Simulation summary

* hydroxylated monoclinic HfO2(-111), with 2.3 terminal OH and 2.3 bridging OH per nm², surface O atom (bonded to 3 Hf, and to Si of the adsorbate; 1.4 Å below the adsorbate-free surface's top heavy atom) beside intact adsorbed SiH3(NEt2), coverage 0.76 per nm²: r2SCAN ΔSCF on r2SCAN+rVV10 geometries (remark: its lab check passed, but had no case like this) O 1s core-level binding energy (CLBE, from the surface's pre-adsorption vacuum level, aligned to one measured peak) 535.70 eV, O 1s relative binding energy (substrate line set to zero) 0.49 eV, O 1s BE shift from the substrate line (initial-state part only) 0.16 eV, O 1s final-state shift vs. the substrate line 0.33 eV
* SiO2 (amorphous, 4.1 surface OH per nm²), O atom (in C2H7O3Si; bonded to C and Si) of the adsorbed product of the step O-Si(OMe)3* + H2O → O-Si(OH)(OMe)2* + MeOH (earlier: Si(OMe)4 binds at O-H and loses OMe as MeOH), areal coverage of 0.69 per square nanometer: PBEsol ΔSCF on r2SCAN+rVV10 geometries (remark: its lab check passed, but had no case like this; one small patch, and a learned potential made the glass; the surface is metastable, as it has a lower form; the product may have lower forms) O 1s core-level binding energy (CLBE, from the surface's pre-adsorption vacuum level, aligned to one measured peak) 538.09 eV, O 1s relative binding energy (substrate line set to zero) -0.07 eV